Calculated properties

Task: estimate the r²SCAN result for Mg2PtAl3 intermetallic [P63/mmc].
Answer: G 59.5 GPa, elastic modulus 149 GPa, Poisson ratio 0.26, calculated density 5.31 g cm⁻³, bulk modulus −V(∂P/∂V) 101 GPa and universal anisotropy index (5G_V/G_R + K_V/K_R − 6) 0.16